formula & space group & method & result \\
\hline
tetragonal TlAgHgF6 & P42nm & HSE06 & computed smallest valence-to-conduction band separation at the same k-point 1.28 eV; computed band gap in the presence of spin-orbit coupling 1.14 eV; computed smallest same-k valence-to-conduction gap with SOC 1.22 eV \\
K2PaU2Se6 & C2/m & r²SCAN+rVV10 & computed smallest valence-to-conduction band separation at the same k-point 0.37 eV; computed band gap in the presence of spin-orbit coupling 0.18 eV \\
mooihoekite Cu9Fe9S16 & - & HSE06 & computed smallest valence-to-conduction band separation at the same k-point 0.14 eV \\
tetragonal Mn2Th3N6 & I4/mmm & HSE06 & computed smallest valence-to-conduction band separation at the same k-point 0.77 eV \\